With r2SCAN, we obtain for orthorhombic Mg₂PN₃ (Cmc2₁, No. 36) a theoretical Kane energy at the minimum direct band gap of 0.09 eV.

With r2SCAN+rVV10, we obtain for orthorhombic Y₄AsTe₃ (Cmmm, No. 65) a ΔHf of -1.66 eV per atom.

Calculations on a (001) slab of orthorhombic RhPdB (Fdd2, No. 43) with r2SCAN yield a surface formation energy of 2.06 J/m2.

Calculations on La3GaO6 (Cmc21) with r2SCANh, of the electrons alone, at long wavelengths yield a linear birefringence of 0.022 and a n of 1.960.

Calculations on Ti10Ga3As3 (P-62m) with PBEsol yield a ρ(300 K) for 8 nm × 8 nm wire of 49.9 μΩ cm.

With phonons alone in r2SCAN, at 300 K, we obtain for trigonal NdAl₂Ge₂ (P3̄m1, No. 164) an electronic mean free path ℓ at T = 300 K from r²SCAN, with any spin–orbit coupling correction included of 9.4 nm and a phonon-limited electrical resistivity at 300 K (r2SCAN, including any spin-orbit correction) of 20.16 μΩ cm.

With r2SCAN+rVV10, we obtain for the (10-14) surface of NaZn4As3 (R-3m) an IP of 4.05 eV.

With r2SCAN, we obtain for a (110) slab of clinopyroxene magnesium metagermanate (C2/c, No. 15) an IP of 7.25 eV.

Calculations on tetragonal Zn₂TeS (I4̄2d, No. 122) with r2SCAN+rVV10 yield a net magnetic moment μ of 0.00 Bohr magnetons per atom.

Calculations on tetragonal Y₂Sc₂Hg₂O (I4/mmm, No. 139) with r2SCAN yield a ΔHf of -1.33 eV per atom.

Calculations on rhombohedral BiSbTe₃ (R3m, No. 160) with r2SCAN+rVV10 yield a ΔHf of -0.20 eV per atom.

Calculations on monoclinic Ba₂VO₄ (P2₁/c, No. 14) with r2SCAN (remark: the magnetic order is undecided) yield a net magnetic moment μ of 0.14 Bohr magnetons per atom.

Calculations on cubic GeSi₇ (P4̄3m, No. 215) (temperature: 300) with HSE06 yield a lattice thermal conductivity along the c axis at 300 K (BTE, HSE06) of 70.88 W/m·K.

With r2SCAN+rVV10, we obtain for Bi3MgO6 (R-3) a plasma frequency anisotropy ωp,mid/ωp,max along the principal axes of 1, a solar absorptance αs (flat surface) of 81 %, a T_vis (daylight, 10 nm thick film) of 84 %, a Q_LSP (−ε′/ε″) at 633 nm of 0.00, a spectral reflectance at 633 nm of 17 % and a reflectance contrast between polarisations at 633 nm of 4 points.

With r2SCAN, with independent particles, we obtain for cubic LiNpRh₂ (Fm3̄m, No. 225) a k (film, λ = 365 nm) of 2.89 and a thin-film refractive index (n) at λ = 365 nm of 2.69.

With HSE06, we obtain for TiSnO4 (Cmmm) a theoretical energy gap of 3.43 eV.